Q³ α-cristobalite SiO2(101) surface (4.9 SiOH nm⁻²), band of the antisymmetric C-H stretch of CH3 bonded to O (6 modes per cell) at the reacting site before the step O-Hf(OMe)3* → O-HfH(OMe)2* + H2C=O (earlier: Hf(OMe)4 monomer binds at O-H and loses OMe as MeOH), slab model with a cell area of 1.6 nm² | r2SCAN+rVV10 | avg. bond length (stretching bonds): 1.095 Å | bond-parallel Cartesian force constant k∥ between the two bonded atoms: 29.2 eV/Å²